Ag2SiTe3 in Cc, no. 9 by PBEsol => enthalpy of formation -0.02 eV/atom
Al3As2Sb in P31m by SOGGA11 (remark: doubtful: it includes the strain energy of another functional's geometry) => enthalpy of formation -0.45 eV/atom
Mo2VSe4Te2 in P3m1, no. 156 by r2SCAN+D3(BJ) (remark: doubtful: it includes the strain energy of another functional's geometry) => enthalpy of formation -0.58 eV/atom
PbHg4S3Se2 in C2/m by N12 (remark: doubtful: it includes the strain energy of another functional's geometry) => enthalpy of formation -0.04 eV/atom